Calculated properties

According to LDA, the point defect In_{Cd} (site 5 of 5) in Cd5ZnSe5Te (No. 25) (substitution level 1/10) (remark: doubtful) has a net spin moment of the cell of 0.131 μB and a largest spin moment on one atom of 0.036 μB. According to r2SCAN, a neutral F interstitial in RaMn2O3 (C2/m) (36-atom cell) has a net spin moment of the cell of 1 μB and a largest spin moment on one atom of 4.186 μB. According to r2SCAN, a neutral O interstitial in K3NiO2 (P42/mnm) (24-atom cell) has a net spin moment of the cell of 6 μB and a largest spin moment on one atom of 1.430 μB. According to r2SCAN, a neutral O vacancy (next to 3 Cr and 1 Mn) in Mn2Cr3FeO8 (R-3m) (28-atom cell) has a net spin moment of the cell of 8 μB and a largest spin moment on one atom of 4.157 μB. According to SCAN+rVV10, the neutral point defect V_{Cl} (8-fold site) in alpha-Y2NCl3 (periodic cell with 24 atoms) (remark: doubtful) has a net spin moment of the cell of 1 μB. According to rVV10, the point defect Fe_{Se} (site 2 of 2) in 3R-gallium monoselenide (substitution level 1/14) (remark: doubtful: the moment doesn't fit the electron count, so bands are partly filled on this k-mesh) has a net spin moment of the cell of 2.598 μB and a largest spin moment on one atom of 2.703 μB. According to PBEsol, the point defect W_{V} in iron orthovanadate (No. 119) (substitution level 1/4) (remark: doubtful) has a net spin moment of the cell of 0.000 μB and a largest spin moment on one atom of 3.439 μB. At the r2SCAN+D4 level, the neutral point defect Cs_{i} in cesium strontium trifluoride (No. 127) (periodic cell with 30 atoms) (remark: doubtful: the moment doesn't fit the electron count, so bands are partly filled on this k-mesh) shows a net spin moment of the cell of 0.889 μB and a largest spin moment on one atom of 0.114 μB. According to MGGAC, the point defect Gd_{Ti} in half-Heusler TiPtGe (No. 216) (substitution level 1/8) (remark: doubtful) has a net spin moment of the cell of 7.834 μB and a largest spin moment on one atom of 6.901 μB. At the PBEsol level, Na substituting for Ca (site 2 of 2) in CaBiO3 (R3) (12.5% Na) shows a net spin moment of the cell of 0.941 μB and a largest spin moment on one atom of 0.057 μB. At the r2SCAN+rVV10 level, the point defect Fe_{Cr} in MgCrF6 (magnesium chromium fluoride) (No. 148) (substitution level 1/4) shows a net spin moment of the cell of 10 μB and a largest spin moment on one atom of 3.533 μB. According to r2SCAN, the point defect Al_{Si} in Cu2MnSiS4 (No. 121) (substitution level 1/5) has a net spin moment of the cell of 24 μB and a largest spin moment on one atom of 4.345 μB. According to r2SCAN, the neutral point defect V_{Bi} in ScBiO3 (scandium bismuth oxide) (No. 148) (periodic cell with 30 atoms) (remark: doubtful) has a net spin moment of the cell of 0.420 μB and a largest spin moment on one atom of 0.072 μB. According to PBEsol, the point defect Sb_{S} (site 3 of 3) in MgLa3AlS7 (magnesium lanthanum aluminum sulfide) (No. 173) (substitution level 1/14) (remark: doubtful) has a net spin moment of the cell of 0.500 μB and a largest spin moment on one atom of 0.133 μB. According to r2SCAN, the neutral point defect V_{Si} (site 7 of 8) in GeSi11 (No. 42) (periodic cell with 36 atoms) (remark: doubtful: the moment doesn't fit the electron count, so bands are partly filled on this k-mesh) has a net spin moment of the cell of 0.741 μB and a largest spin moment on one atom of 0.199 μB. At the r2SCAN level, Au substituting for Pd in CoPt2Pd (P4/mmm) (1 in 8) (remark: doubtful) shows a net spin moment of the cell of 24.38 μB.